First-principles data

Compound & Case & Method & Remark & BE(Si 2p3/2) relative to E_vac of the surface prior to adsorption (single-line experimental calibration) [eV] & Si 2p3/2 BE shift from the substrate signal [eV] \\
\hline
(2×1)-reconstructed Si(100) surface with one Si–NH2 and one Si–H per dimer, all Si–NH2 on the same side of the row & surface Si atom (bonded to 3 Si, and to C of the adsorbate; 1.7 Å below the adsorbate-free surface's top heavy atom) beside reacted CO (turned into CH2NO (with NH2 from the slab, on Si)), surface concentration Γ = 0.85 nm⁻² & PBEsol ΔSCF on r²SCAN+rVV10 geometries & other products may be lower & 103.67 & 0.28 \\